Computed values

gas-phase reaction Si(nPr)F3 → SiF3 + nPr by a collision-limit estimate on ωB97M(2)//PBE0-D3(BJ) (remark: not checked against measurements) -> log10 of the upper-bound first-order rate constant (s⁻¹) in the high-pressure limit at 200 °C -25.9, log10 of the upper-bound first-order rate constant (s⁻¹) in the high-pressure limit at 300 °C -17.9, log10 of the upper-bound first-order rate constant (s⁻¹) in the high-pressure limit at 400 °C -12.2
one Zr atom on a perfect, vacancy-free 1H-WS₂ ML sheet (freestanding) by r2SCAN+rVV10 (remark: this method missed its lab check) -> E_sheet + E_free atom − E_sheet+atom at the most stable site 2.22 eV, saddle-point energy for passing through, measured from the free-atom limit 1.32 eV, formation energy at the most stable site, referenced to bulk Zr 3.73 eV, transition-state energy for passing through the sheet, relative to bulk Zr 7.28 eV